DFT results

monoclinic PbMgSe2 (lead magnesium selenide) (C2/m) / r²SCAN / V/N: 25.1 Å³ per atom